CoMgSb<sub>6</sub> in P-1 by r²SCAN+rVV10 → magnetic moment 0.00 μB per atom
LaNbS<sub>6</sub>Sc<sub>2</sub> in R3 by r²SCAN+rVV10 (remark: the magnetic order is undecided) → magnetic moment 0.01 μB per atom
C<sub>5</sub>Co<sub>5</sub>NaY<sub>4</sub> in P4<sub>2</sub>/m by r2SCAN → magnetic moment 0.00 μB per atom
Mg2V3O8 in P63mc by HSE06 (remark: the magnetic order is undecided) → magnetic moment 0.23 μB per atom